We ran r2SCAN on Ba4OF6 (P42/nmc) and found that its energy of the self-trapped hole level above the valence band maximum is 2.26 eV and its self-trapped hole (STH) binding energy is 1.086 eV.
When Li6Si2O7 (P-421m) is calculated with HSE06, the theoretical minimum vertical gap between the valence and conduction bands is 6.89 eV.